Computed values

Na₂HgSiS₃Te [Cm, no. 8] by DFT-HSE06 => mean distance from the Na site to its 4 nearest neighbours 2.870 Å